Simulation summary

second intermediate in the aqueous cleavage of the Ge-H bond of GeH2(GeH3)-H (a cluster model of germanium) by NH2O⁻, 3 further explicit waters, etchant at 1 mol/L, associative path; at this point: with the bond broken and a new group on the center
functional: B3LYP-D4/C-PCM
Ge–H distance to the leaving group: 5.089 Å
germanium–oxygen distance in the new bond: 1.856 Å
new bond–leaving group bond angle: 46 degrees